First-principles data

When CuMnF4 in P2/c, no. 13 is calculated with r2SCAN+U, the calculated direct band gap is 0.98 eV.
When LiGdPb3Bi3 in R-3m, no. 166 is calculated with r²SCAN, the density is 10.05 g/cm³, the decomposition energy (negative if stable) is 122 meV/atom, the cohesive energy E_c is 2.87 eV/atom and the total density of states (TDOS) at E_F is 0.49 per eV per atom.
We ran r2SCANh on RbLi3TiS4 in P-43m, no. 215 and found that its magnetic moment is 0.00 μ_B/atom.
When LiCuTe in F-43m is calculated with r2SCAN+rVV10, the magnetic moment is 0.00 μ_B/atom.
When Sc2Ni2Be15 in R-3m, no. 166 is calculated with r²SCAN, the density is 3.10 g/cm³, the decomposition energy (negative if stable) is 14 meV/atom, the cohesive energy E_c is 4.16 eV/atom and the total density of states (TDOS) at E_F is 0.45 per eV per atom.
We ran HSE on Rb2Ag(CN)2 in P-1, no. 2 and found that its calculated direct band gap is 3.22 eV.
When MnF3 in R-3m is calculated with r2SCAN+U, the calculated VBM–CBM gap is 2.95 eV.
When TiMo in Cmme, no. 67 is calculated with r2SCAN+rVV10, the density is 7.42 g/cm³, the cohesive energy E_c is 5.46 eV/atom and the total density of states (TDOS) at E_F is 1.26 per eV per atom.